Simulation summary

With HSE06, we obtain for InB$_3$P$_3$As (space group Cm, No. 8) (P = 4 GPa) (remark: doubtful) a calculated min. direct gap of 0.852 eV. Calculations on NiOsY$_2$Ge$_4$ (space group Amm2, No. 38) with SevenNet-0 (machine-learned potential) (remark: doubtful: it relaxed to a cell whose proportions differ from the given one's by over 8%; without LO-TO splitting) yield a highest Γ-point phonon frequency of 288 cm-1. With r2SCAN, we obtain for LiCaGe (space group P6$_3$/mmc, No. 194) (lattice parameters set to CaZnGe values) an average nearest-neighbor distance of 2.712 Å and a mean Li-site bond distance (CN = 3) of 2.460 Å. With r2SCAN+D3(BJ), we obtain for HfTiV2Se2Te6 (space group P1) (on the lattice of HfTiZr2Se2Te6) a net magnetic moment μ of 0.23 μ_B/atom.